DFT results

Mg3ZnO4 (C2/c), neutral Mg vacancy (site 1 of 2), 32-atom cell, from the pure elements by DFT-HSE06 (remark: doubtful: it includes the strain energy of another functional's geometry) → E_f 9.8 eV
UAsS (P4/nmm), (100) surface, 5.7 Å film by SevenNet-l3i5 (machine-learned potential) → γ_surf 1.2 J m⁻²
ordered Zr0.5Ti1.5N (Amm2), neutral antisite Ti on the Zr sublattice (TiZr), 24-atom supercell, elemental reference states by MACE-MPA-0 (machine-learned potential) → E_f -0.2 eV
Ti2NbIn (P4/mmm), (1 1 0) surface plane, 4.7-Å-thick slab by DFT-HSE06 → work function Φ 4.5 eV
CoNi3Cu2 (P-3m1) by HSE12s → theoretical E_gap 0.0 eV
V6MnIn (Pm-3), neutral In monovacancy (v_{In}), 32-atom simulation cell by MS-PBEl → electronic density of states near the Fermi level (within about 0.4 eV) 1.174 states/eV per atom
OII-HfO2, Au on the Hf site (AuHf), substitution level 1/8 by DFT-r2SCAN (remark: doubtful: two programs disagree under PBEsol) → substitution energy 13.0 eV
LiGaS2 (I-42d) by PET-MAD-S 1.6+D3(BJ) (machine-learned potential) → heat of formation -1.3 eV/atom